With PBE0-D3(BJ), we obtain for the gas-phase reaction CuCl(PF3) → CuCl + PF3 a d(Cu-P) to the leaving ligand in the reactant of 2.092 Å, a total bond order to the leaving ligand (Wiberg-Mayer analysis) of 0.58, a relaxed force constant of the bond that breaks of 186 N/m, a Bader charge of the leaving ligand in the reactant of 0.13 e and a vertical bond dissociation energy, electronic energy only of 165 kJ/mol. Calculations on the gas-phase reaction Cu(hfac)(PEt3) → Cu(hfac) + PEt3 (hfac: hexafluoroacetylacetonato) with PBE0-D3(BJ) yield a d(Cu-P) to the leaving ligand in the reactant of 2.136 Å, a total bond order to the leaving ligand (Wiberg-Mayer analysis) of 0.56, a relaxed force constant of the bond that breaks of 170 N/m, a Bader charge of the leaving ligand in the reactant of 0.27 e and a vertical bond dissociation energy, electronic energy only of 238 kJ/mol.